Computed values

Crystal & Space group & Theory & net magnetization [μ_B/atom] \\
\hline
CuCr$_3$VS$_6$ & #146 & r²SCAN & 0.00 \\
Cd$_3$(AsO$_4$)$_2$ & #2 & r²SCAN & 0.00 \\
AgAlSi$_2$O$_6$ & #15 & GGA-PBE & 0.00 \\
TlZnCl$_3$ & #63 & r²SCAN & 0.00 \\